Computed values

antipolar Pbca phase of HfO2 with Ba substituted on 6.25% of the cation sites and 3.12% of the O sites vacant for charge compensation, film constrained in plane to the (111) net of the polar phase, biaxially strained by -2%, own lowest-energy orientation, alloy modeled by one Hf30Ba2O62 SQS by r²SCAN+rVV10 -> effective coordination number of Ba 7.2, mean bond length of Ba 2.622 Å, effective coordination number of Hf 6.5, mean bond length of Hf 2.115 Å, effective coordination number of O 3.2, mean bond length of O 2.115 Å
monoclinic (P21/c) HfO2 with Ba on 3.12% of the cation sites and Mo on 3.12% of the cation sites, stress-free, one quasi-random Hf30BaMoO64 cell by r²SCAN+rVV10 -> effective coordination number of Ba 6.6, mean bond length of Ba 2.470 Å, effective coordination number of Hf 6.7, mean bond length of Hf 2.127 Å, effective coordination number of Mo 6.0, mean bond length of Mo 1.964 Å
(Ba, Hf) co-substituted perovskite SrTiO3 (1 Ba on Sr sites and 1 Hf on Ti sites per 8 formula units), one quasi-random cell, stress-free, space group R3 by r²SCAN+rVV10 (remark: not checked against measurements) -> effective coordination number of Ba 11.6, largest displacement of Ba from its ideal site 0.08 Å, mean bond length of Ti 1.950 Å, shortest bond of Ti 1.873 Å, effective coordination number of Ti 5.7, largest displacement of Ti from its ideal site 0.14 Å